Within r2SCAN+rVV10, the (101) surface of SrNb2Se4 [P21/m] is found to have a surface energy of 0.68 J/m^2.
Within DFT-r2SCAN, La2Ru [P4_2/mnm] is found to have a magnetization M of 0.00 μB/atom.
Within DFT-r2SCAN, Ta27Fe24Si [R-3m] is found to have a modulus of rigidity of 98 GPa and a Young modulus of 254 GPa.
Within r2SCAN+rVV10, Cs2La2AsS2 [R-3m] is found to have a volume per atom of 38.7 Å³/atom.
TaMo4ReS12 [P-6] was studied in r2SCAN+rVV10, where its enthalpy of formation equals -1.01 eV per atom.
Sc6Ge7Br [Cmcm] was studied in r2SCAN+rVV10, where its equilibrium crystal shape (ECS) elongation equals 1.03, its equilibrium morphology flatness equals 5.49, its Wulff area fraction of the main facet family equals 74 %, its mean specific surface energy of the Wulff polyhedron equals 0.47 J/m^2 and its formation energy ΔEf for a 5 nm crystallite equals -0.775 eV per atom.
CdSbP [C2] was studied in DFT-HSE06, where its theoretical minimum direct band gap equals 1.36 eV and its theoretical E_gap with SO coupling equals 0.74 eV.
Within DFT-r2SCAN, Be4BCl3F8 [Amm2] is found to have a magnetization M of 0.00 μB/atom.
Within r2SCAN+rVV10, Zn4Se3Cl2 [Pmn21] is found to have a volume per atom of 23.3 Å³/atom.
Bi2Ti5O4 [I4/mmm] was studied in DFT-r2SCAN, where its volume per atom equals 16.3 Å³/atom.
The (0001) surface plane of Tl3AsSe3 (thallium arsenic selenide) [R3m] was studied in r2SCAN+rVV10, where its surface energy equals 0.28 J/m^2.
Within optB86b-vdW, As2Te2Se [R-3m] is found to have a volumetric mass density of 6.05 g/cm3 and an energy relative to competing phases of -16 meV atom⁻¹.
LiWP [P4/nmm] was studied in DFT-r2SCAN, where its volume per atom equals 15.9 Å³/atom.
Cu4ZnAl [Pmmn] was studied in DFT-r2SCAN, where its magnetization M equals 0.00 μB/atom.
Ti30WMo6N39 [P-31m] was studied in DFT-PBEsol, where its modulus of rigidity equals 187 GPa and its Young modulus equals 462 GPa.
β-HfNBr [R-3m] was studied in DFT-r2SCAN, where its modulus of rigidity equals 19 GPa and its Young modulus equals 50 GPa.